## Sr (single atom) / free-standing pristine 1L 1T-SnS2
r²SCAN+rVV10 results
remark: this method missed its lab check; may not be converged; at its deepest site an atom of Sn is displaced; a lower state that displaces an atom of the sheet isn't counted
E_sheet + E_free atom − E_sheet+atom at the most stable site: 4.01 eV
energy at the most stable site relative to bulk Sr: -2.04 eV

## interstitial H near the interface of SiO2 on relaxed Si0.75Ge0.25(001), depth 0.2 Å in Si0.75Ge0.25 (interface 1), 2-fold Si coordination for q = +1, 1-fold for q = -1
TASK results
remark: one site in one model; a metastable level in HSE06; the same calculation in HSE06 missed its lab check
Fermi level position above the Si0.75Ge0.25 VBM where the stable charge state changes between +1 and 0: 0.72 eV

## Q³ α-cristobalite SiO2(101) surface (4.9 SiOH nm⁻²), band of the bend of OH bonded to Si (the higher in wavenumber of 2 such; one mode per cell) at the reacting site after the step O-Hf(C5H5)(OH)2* + H2O → O-Hf(OH)3* + CpH (earlier: HfCp(NMe2)3 binds at O-H and loses NMe2 as HNMe2, then H2O replaces the grafted group's NMe2 with OH, releasing HNMe2 (twice)), cell area 1.6 nm²
rev-vdW-DF2 results
remark: not checked against measurements; the product may have lower forms
integrated IR absorption intensity per cell, polarised along the surface normal: 14 km/mol

## rutile germanium dioxide, point defect W_Ge, charge +1, spin 1/2, about D2h symmetry, nucleus: Ge with 6 O at 1.87 to 1.94 Å, 3.47 Å from the atom with the most spin, mean of 4 alike
hybrid DFT (HSE06) results
CQ(⁷³Ge): 18.6 MHz
electric field gradient asymmetry parameter: 0.74
site spin magnetisation (Voronoi-cell integration): 0.005 electrons
local s-channel spin population (PAW-sphere projection): 0.003 electrons
local p-channel spin population (PAW-sphere projection): 0.003 electrons
d-projected spin magnetization within the atom's PAW sphere: 0.001 electrons

## amorphous 1:2:1 indium-gallium-zinc oxide, O atom (bonded to 2 In and 1 Ga; 3.11 Å from the defect) at an O vacancy with one H 3.3 Å away (charge -1; as H on metal; the missing O was bonded to 2 Ga and 1 Zn; the metals nearest to the vacant site are In at 1.5 Å, Ga at 1.8 Å, Zn at 2.1 Å, In at 3.2 Å and Ga at 3.3 Å)
HSE06 on r²SCAN geometries results
remark: such values missed their lab check; a learned potential made the glass; metals trap two of the electrons, and in HSE06 such forms are almost never as stable as charge +1
¹⁷O quadrupolar coupling constant C_Q: 5.00 MHz

## epi-Si0.5Ge0.5 on (001) Si with no strain relaxation, Ge atom (bonded to 4 Si at 2.39 to 2.40 Å; 3.9 Å from the defect's centre; 0.7 Å into the Si0.5Ge0.5 from the interface) at a Si vacancy (charge 0; 3.5 Å into the Si0.5Ge0.5 from the interface) in a stack
PBEsol ΔSCF on HSE06 geometries results
remark: atoms' shifts narrowly missed their lab check; one small model of the interface
Ge 2p core-level shift relative to the same atom in the defect-free structure: -0.13 eV
Ge 2p chemical shift due to initial-state effects, relative to the same atom in the defect-free system: -0.07 eV
screening part of the defect-induced Ge 2p core-level shift (same atom, with vs. without the defect): -0.06 eV

## SiH3SiH2 adsorbed on Si-terminated tetragonal WSi2(112) precovered with 9.6 CO per nm², surface cell area 1.24 nm²
rev-vdW-DF2 results
remark: the surface itself rearranges; the layer rearranges into a lower form than its reference; an adsorbed state may be short-lived; the layer has a lower arrangement that the search missed; the search may have missed a lower arrangement of the layer; may include a further rebuilding of the surface; the layer is metastable
minimum Si(ads)-Si(surf) bond distance: 2.38 angstrom
d_max(Si-H) within the adsorbate: 1.50 angstrom
r(Si–Si) within the adsorbate: 2.36 angstrom

## polar orthorhombic (Pca21) HfO2 with Ba on 3.12% of the cation sites and Ta on 6.25% of the cation sites, stress-free, one quasi-random Hf29Ta2BaO64 cell, lowest unconstrained path found for polarization reversal in 32 formula units
DFT (r2SCAN) results
remark: not checked against measurements
ferroelectric switching barrier: 51.6 meV per formula unit